HSE06-D3(BJ)//r²SCAN+rVV10 with a ωB97M-V cluster correction run on α-cristobalite SiO2(101) slab with 4.9 single Si–OH groups per square nanometer of surface, reaction O-GaMe2* + AcOH → O-GaMe(OAc)* + CH4 (co-reactant's ligand exchange; following O-H* + GaMe3 → O-GaMe2* + CH4; the grafted Ga is bonded to one O and one OH of the surface), computational cell spanning 1.63 nm^2 (remark: not checked against measurements; includes a rearrangement of the surface) finished: E(pre-reaction complex) − E(surface) − E(gas-phase reactant) = -0.96 eV
r²SCAN on r²SCAN+rVV10 geometries run on CaMgSi2O6 glass, one Ar atom, at one cell's bottleneck, in a ring of 1 Ca, 2 Mg, 3 Si and 6 O atoms, centred 1.12 Å from the nearest atom of the undisturbed glass, closest contact Ar to O 2.60 Å (remark: not checked against measurements; a learned potential made the glass; bonds of the glass change) finished: permeation barrier (highest point on the lowest-barrier path through the glass, relative to the free gas) = 2.33 eV, percolation barrier for diffusion through the glass, measured from the deepest site = 1.40 eV
HSE06 on r²SCAN geometries run on amorphous indium gallium oxide with an atomic In:Ga ratio of 2:1, O atom (bonded to 2 In and 2 Ga; 3.36 Å from the defect) at an O vacancy holding two H (charge +2; as one H on metal and a hydroxyl; the missing O was bonded to 2 In and 2 Ga; nearest metals Ga at 1.9 Å, In at 2.2 Å, In at 2.3 Å, Ga at 3.3 Å and Ga at 3.5 Å) (remark: such values missed their lab check; a learned potential made the glass) finished: ¹⁷O quadrupolar coupling constant C_Q = -3.62 MHz
ωB97M-V/SMD//B3LYP-D4 run on the aqueous cleavage of the Si-N bond of Si(CH3)2(NH2)-NHSiH3 (a cluster model of SiCN) by HO2⁻ (keeping its O-O bond), 3 further explicit waters, etchant at 1 mol/L, associative path (remark: this method missed its lab check; ωB97M-V's Si-N barriers are far below those from measured etch rates) finished: ΔG‡ at 25 °C (maximum rise in G from the reactants or any prior minimum) = 77.6 kJ mol⁻¹, lg(k/s⁻¹) per bond from Eyring theory at 25 °C and c(etchant) = 1 mol/L = -0.8, log_10 of the second-order transition-state theory rate constant per bond in M⁻¹ s⁻¹ (25 °C, dilute limit) = -0.8
r²SCAN + one-dimensional multiphonon theory with HSE06 coupling run on c-BN, Cr_B, net magnetization 3 μB (q = 0), 4 μB (q = -1) (remark: the carrier changes its orbital on the way; from an extrapolated curve; such values missed their lab check badly, and real capture can be far faster) finished: σ_n (direct multiphonon, 300 K, q = 0) = 1.1e-15 cm²
harmonic transition-state theory on RPBE//rev-vdW-DF2 run on Rh(acac)(CO)2(ads) → Rh(CO)2(ads) + acac(ads) on Rh(211) at a precoverage of 7.9 O nm⁻², 1.78 nm² cell, acac: acetylacetonate (remark: the surface itself rearranges; DFT didn't follow the whole path; may be too fast, as any rise to the separated fragments isn't counted) finished: log10 of the reactive sticking coefficient at 300 °C, neglecting site blocking by the layer = -21.0
HSE06 + transition-state theory with a kT/h prefactor run on a Si dangling bond (backed by three O) near the interface of SiO2 on Si(001) (model 2), 2.6 Å into the amorphous SiO2 from interface 1, total charge 0, reaction: Si-F + H2O → Si-OH + HF (remark: one path at one site in one model; not checked against measurements) finished: log10(k_f/s⁻¹) with zero-point energy correction at 125 °C = -6.0, log10(k_f/s⁻¹) with zero-point energy correction at 400 °C = 2.0, log10(k_rev/s⁻¹) with zero-point energy correction at 125 °C = 3.7, log10(k_rev/s⁻¹) with zero-point energy correction at 400 °C = 7.7
transition-state theory with Eckart tunneling on ωB97M-V//ωB97X-D3(BJ) run on the gas-phase protolysis ReF6 + HI → ReF5I + HF (remark: this method missed its lab check on rates; strong spin-orbit coupling is left out) finished: log10 of the reaction efficiency k/k_coll at 100 °C in the high-pressure limit = -20.1, log10 of the reaction efficiency k/k_coll at 200 °C in the high-pressure limit = -16.7, log10 of the reaction efficiency k/k_coll at 300 °C in the high-pressure limit = -14.4, log10 of the reaction efficiency k/k_coll at 400 °C in the high-pressure limit = -12.8